Simulation summary

According to DFT (r2SCAN), AgInGaBi (F-43m, #216) has a real permittivity ε′ at 633 nm of -40 and an imaginary part of the dielectric function at 633 nm of 46. At the DFT (r2SCAN) level, Sc3GaCN (P-3m1, #164) shows a real permittivity ε′ at 633 nm of -0.20 and an imaginary part of the dielectric function at 633 nm of 13. At the DFT (r2SCAN) level, CaNiCu (Cm, #8) shows a real permittivity ε′ at 633 nm of -5.1 and an imaginary part of the dielectric function at 633 nm of 14. According to DFT (r2SCAN), Sc6CuAl5 (Cmmm, #65) has a real permittivity ε′ at 633 nm of -0.29 and an imaginary part of the dielectric function at 633 nm of 27. At the DFT (r2SCAN) level, SrAgAlGe2 (I-4m2, #119) shows a real permittivity ε′ at 633 nm of 4.8 and an imaginary part of the dielectric function at 633 nm of 18. At the DFT (r2SCAN) level, PdAu8In2 (C2/m, #12) shows a real permittivity ε′ at 633 nm of -12 and an imaginary part of the dielectric function at 633 nm of 12. According to r2SCAN+rVV10, La5YSe6 (C2/m, #12) has a real permittivity ε′ at 633 nm of -1.8 and an imaginary part of the dielectric function at 633 nm of 2.6. According to DFT (r2SCAN), LaMn2Ni3 (P6/mmm, #191) has a real permittivity ε′ at 633 nm of -3.0 and an imaginary part of the dielectric function at 633 nm of 21. According to DFT (r2SCAN), Ti6CP2 (C2/m, #12) has a real permittivity ε′ at 633 nm of 3.9 and an imaginary part of the dielectric function at 633 nm of 21. At the DFT (r2SCAN) level, HfTaNiSi2 (C2/m) shows a real permittivity ε′ at 633 nm of 5.6 and an imaginary part of the dielectric function at 633 nm of 20. According to r2SCAN+rVV10, Ba3Sn2N2 (P21/m) has a real permittivity ε′ at 633 nm of 10 and an imaginary part of the dielectric function at 633 nm of 7.7. According to DFT (r2SCAN), Tm4Ir7Ge6 (Im-3m, #229) has a real permittivity ε′ at 633 nm of 20 and an imaginary part of the dielectric function at 633 nm of 15. At the DFT (r2SCAN) level, Cu5Au (P4/mmm) shows a real permittivity ε′ at 633 nm of -10 and an imaginary part of the dielectric function at 633 nm of 9.1. At the DFT (r2SCAN) level, SrZrZn4 (P6/mmm, #191) shows a real permittivity ε′ at 633 nm of 5.9 and an imaginary part of the dielectric function at 633 nm of 19. According to DFT (r2SCAN), double perovskite Ba2CaReO6 (Fm-3m, #225) has a real permittivity ε′ at 633 nm of 4.1 and an imaginary part of the dielectric function at 633 nm of 0.04. According to DFT (r2SCAN), Cu2MnIn (Fm-3m) has a real permittivity ε′ at 633 nm of -7.8 and an imaginary part of the dielectric function at 633 nm of 6.7. According to DFT (r2SCAN), Y3Cu2Zn9 (Immm, #71) has a real permittivity ε′ at 633 nm of -11 and an imaginary part of the dielectric function at 633 nm of 18. According to r2SCAN+rVV10, SrCaBi4 (Pm) has a real permittivity ε′ at 633 nm of -3.9 and an imaginary part of the dielectric function at 633 nm of 16. According to DFT (r2SCAN), V2Ni9Ga (P4/mmm, #123) has a real permittivity ε′ at 633 nm of -12 and an imaginary part of the dielectric function at 633 nm of 42. According to DFT (r2SCAN), In2Ga3 (R-3m) has a real permittivity ε′ at 633 nm of -35 and an imaginary part of the dielectric function at 633 nm of 29. At the DFT (r2SCAN) level, Ti5InSb2 (I4/mcm, #140) shows a real permittivity ε′ at 633 nm of 1.2 and an imaginary part of the dielectric function at 633 nm of 15. At the DFT (r2SCAN) level, LaAg2GaSn (P4/nmm, #129) shows a real permittivity ε′ at 633 nm of -1.6 and an imaginary part of the dielectric function at 633 nm of 16. According to DFT (r2SCAN), TaMn2Pt (P4/mmm) has a real permittivity ε′ at 633 nm of 11 and an imaginary part of the dielectric function at 633 nm of 32. According to DFT (r2SCAN), Sc2Ru2Al (Immm, #71) has a real permittivity ε′ at 633 nm of 0.59 and an imaginary part of the dielectric function at 633 nm of 21. According to DFT (r2SCAN), Ti2PtGe2 (C2/m) has a real permittivity ε′ at 633 nm of 1.2 and an imaginary part of the dielectric function at 633 nm of 22. At the r2SCAN+rVV10 level, K2SrInAs2 (Pmc21, #26) shows a real permittivity ε′ at 633 nm of 9.5 and an imaginary part of the dielectric function at 633 nm of 4.2. According to DFT (r2SCAN), IrGaGe (F-43m, #216) has a real permittivity ε′ at 633 nm of -5.2 and an imaginary part of the dielectric function at 633 nm of 7.6. At the DFT (r2SCAN) level, Zr5Al3P (P63/mcm, #193) shows a real permittivity ε′ at 633 nm of -0.01 and an imaginary part of the dielectric function at 633 nm of 18. At the DFT (r2SCAN) level, La3MgPd2 (P4/mmm, #123) shows a real permittivity ε′ at 633 nm of -0.35 and an imaginary part of the dielectric function at 633 nm of 15. At the DFT (r2SCAN) level, Ti2VNi12Al (P-6m2) shows a real permittivity ε′ at 633 nm of -2.3 and an imaginary part of the dielectric function at 633 nm of 41. According to DFT (r2SCAN), BaPt2Ge (Pnma, #62) has a real permittivity ε′ at 633 nm of -0.38 and an imaginary part of the dielectric function at 633 nm of 23. According to DFT (r2SCAN), Ca3Pd2Ag2 (Cmmm, #65) has a real permittivity ε′ at 633 nm of -4.7 and an imaginary part of the dielectric function at 633 nm of 9.1.